Simulation summary

crystal; space group; functional; result
AsSc5Sn2; I4/mcm, #140; r²SCAN; density of states at the Fermi level 0.79 per eV per atom
SbTiZn; P4/nmm, #129; r²SCAN; "CIELAB lightness 74; a* value 4; yellowness (b*) -1; colour coordinate C* (CIELAB) 4"